First-principles data

crystal & symmetry & system & theory & surface formation energy [J m⁻²] \\
\hline
CoB(210) surface & Pnma, #62 & outermost layer B, subsurface Co & r²SCAN & 2.43 \\